[DFT-HSE06] bixbyite Y2O3, Sb_Y defect, charge +1, spin 1/2, on the Y site with 6 O at a mean 2.28 Å, about C3 symmetry, nucleus: Y with 6 O at 2.27 to 2.31 Å, 5.3 Å from the atom with the most spin, mean of 3 alike (remark: this charge is never the stable one; the isotropic part lacks core polarization): principal ⁸⁹Y hyperfine value (smallest in size) = -1.15 MHz, principal ⁸⁹Y hyperfine value (middle in size) = -1.19 MHz, principal ⁸⁹Y hyperfine value (largest in size) = -1.31 MHz